Computed values

Formula & Space group & System & Method & Remark & Result \\
\hline
lone W adatom on an Mo-doped W(110) surface (1/4 of top-layer sites substituted) & - & - & transition-state theory on PBEsol with r2SCAN+rVV10's prefactor & not checked against measurements; the added element's arrangement is assumed & rate per path of hopping in the easiest direction (25 °C) 0.00019 s⁻¹; rate per path of hopping in the easiest direction (100 °C) 0.31 s⁻¹; rate per path of hopping in the easiest direction (250 °C) 1400 s⁻¹; rate per path of hopping in the easiest direction (400 °C) 150000 s⁻¹ \\
gaseous SbH2(SMe) & - & name: dihydrido(methanethiolato)antimony & binary-encounter-Bethe (BEB) theory on G0W0 levels//ωB97X-D3(BJ) & this method missed its lab check & peak total electron-impact ionization cross section 13.2 Å² \\
substitutional Nb at a site 1.2 Å below the Rh(110) surface & - & - & rev-vdW-DF2 & this method missed its lab check on pure metals & substitution energy (Nb taken from solid Nb, Rh returned to solid Rh) -2.15 eV; segregation energy (from the like site 5.2 Å deep, negative if this site is favored) -0.26 eV \\
orthorhombic rhodium silicide (RhSi) & No. 62 & substrate-free layer, 1.28 nm thick, parallel to the (001) plane, [100] transport at 300 K, 16 atomic layers, two Si-terminated surfaces with an as-cut outer Si–Rh interlayer distance of 0.93 Å & RPBE on rescaled r2SCAN geometries & not checked against measurements & ballistic conductance per width (Fermi level shifted by -0.2 eV) 2.87 G₀/nm; ballistic conductance per width (Fermi level shifted by -0.1 eV) 2.79 G₀/nm; ballistic conductance per width (Fermi level shifted by +0.1 eV) 3.60 G₀/nm; ballistic conductance per width (Fermi level shifted by +0.2 eV) 3.91 G₀/nm \\
amorphous In-Ga-Zn-O (In:Ga:Zn = 4:1:1) & - & In atom (bonded to 6 O; to 5 O without the defect; 3.70 Å from the defect) at an O vacancy (charge 0; the missing O was bonded to 4 In; nearest metals In at 1.8 Å, In at 2.1 Å, In at 2.2 Å, In at 2.8 Å and In at 3.5 Å) & r²SCAN & not checked against measurements; a learned potential made the glass; includes a lasting rearrangement of the glass; with the core hole its sign may differ & initial-state In 1s binding-energy shift (relative to its element's mean in the defect-free film) 0.40 eV; initial-state In 1s binding-energy shift (relative to the same atom without the defect) 0.11 eV \\
cubic copper (Cu) & No. 225 & (001)[110] shear loading, all other σ$_{ij}$ = 0 & r²SCAN & past the first instability in r2SCAN & strain energy (at 14% shear strain) 54.2 meV/atom \\
cubic iridium (Ir) & No. 225 & random distribution of Zn on the Ir sublattice, N$_{defects}$/N$_{sites}$ = 2.9/100 & PBEsol & - & density 22.2 g/cm³; volume change from the perfect crystal with as many sites (uncertain by 0.5 points or more) -0.1 % \\
(101) surface of α-cristobalite SiO$_{2}$ with 4.9 Q³ silanols/nm² & - & band of the O-H stretch of hydrogen-bonded OH bonded to Hf and Si (one mode per cell) at the reacting site after the step Hf-O-H* + InMe3 → Hf-O-InMe2* + CH4 (earlier: HfCl4 binds at O-H and loses Cl as HCl, then H2O replaces the grafted group's Cl with OH, releasing HCl (three times)), lateral cell size 1.6 nm² & PBEsol & the product may have lower forms & mean length of the stretching bonds 0.996 Å \\
a Ga vacancy with added 3 H near the interface of Al2O3 on GaN(0001) & - & 3.4 Å into the GaN from interface 1, the Ga face, (0001), of GaN against Al2O3 & TASK & one site in one model; one charge is only metastable; the same calculation in HSE06 missed its lab check & transition level above valence band of GaN (+2/+1) -0.38 eV \\
C & Fd-3m & Al on C's site next to interstitial C, charge 0, spin 1/2, about C1 symmetry, nucleus: C with 4 C at 1.33 to 1.48 Å, part of the defect, 1.33 Å from the atom with the most spin & PBEsol on HSE06 geometries & - & isotropic ¹³C hyperfine coupling a -17.3 MHz; axial ¹³C hyperfine coupling b (A∥ = a + 2b) -2.84 MHz; net spin on the atom (in its Voronoi cell) 0.013 electrons \\
amorphous HfO2 with 6.7 OH per nm² & - & Al atom (bonded to C and 2 Cl, and to 2 O of the surface) of intact adsorbed AlMeCl2, coverage 0.84 per nm² & r2SCAN ΔSCF on r2SCAN+rVV10 geometries & not checked against measurements; one small patch, and a learned potential made the glass; partly dissociated, with a bond stretched by over 18% & core-level Al 2p3/2 binding-energy shift (relative to Al bonded to C and 2 Cl in gaseous AlMeCl2) -2.99 eV; initial-state part of the Al 2p3/2 shift (relative to Al bonded to C and 2 Cl in gaseous AlMeCl2) -1.86 eV; final-state (screening) part of the Al 2p3/2 shift (relative to Al bonded to C and 2 Cl in gaseous AlMeCl2) -1.13 eV \\
TiSi$_{2}$(001) (Strukturbericht C54, clean surface) & - & F atom (bonded to Ti, and to Ti of the surface; one of 2 alike) of intact adsorbed TiF4, at a coverage of 0.64/nm² & r2SCAN ΔSCF on r2SCAN+rVV10 geometries & its lab check passed, but had no case like this; the thin slab distorts; the surface is metastable, as it has a lower form & core-level F 1s binding energy (from the Fermi level, calibrated to one measured line) 684.80 eV \\
clean Ru(0001) & - & ordered monolayer of the sulfonic acid C6H6O3S (R-SO3H → RSO3* + ½ H2, R = phenyl), surface density 3.97 molecules per nm², 2 in each cell & rev-vdW-DF2 & - & mean number of bonds to the surface 3 per molecule; mean bond length from the molecule's O to the surface's Ru 2.22 Å \\
elementary step Co(CO)$_{3}$(NO)* → Co(CO)$_{3}$* + NO* on CoSi(100) (Co/Si termination) precovered with 3.4 CO per nm² & - & simulation cell of 1.17 nm² in the surface plane & r2SCAN+rVV10//rev-vdW-DF2 & the same calculation in rev-vdW-DF2 missed its lab check on clean surfaces' barriers; an adsorbed state may be short-lived; it may split as it lands; the barrier may be too high, as the path starts above the reactants' lowest state; the slab's lower magnetic state isn't used & activation barrier from the adsorbed reactant 0.62 eV \\
CuI* dissociation step to Cu* + I* on θ-phase CuAl$_{2}$(001), Al termination, 6.2 C$_{2}$H$_{5}$ per nm² precoverage & - & simulation cell of 1.46 nm² in the surface plane & RPBE//rev-vdW-DF2 & this method puts whole depositions too far uphill; the surface itself rearranges; the layer rearranges into a higher form than its reference, and a lower one may exist; the layer rearranges into a lower form than its reference; an adsorbed atom has sunk below the surface; the layer has a lower arrangement that the search missed & reaction energy (each species adsorbed separately) -0.01 eV \\
bare Cu$_{2}$O (111) substrate & - & C atom (in C2H5Zn; bonded to 3 H and C, and to Cu of the surface) of reacted ZnEt2 (split into C2H5Zn (on Cu and O) and C2H5O (with O from the slab, with no bond to the surface)), at a coverage of 0.81/nm² & PBEsol ΔSCF on r2SCAN+rVV10 geometries & not checked against measurements; another termination may be more stable; the surface is metastable, as it has a lower form; includes a rearrangement of the slab; other products may be lower & core-level C 1s binding-energy shift (relative to C bonded to 3 H and C in gaseous ZnEt2) -0.19 eV \\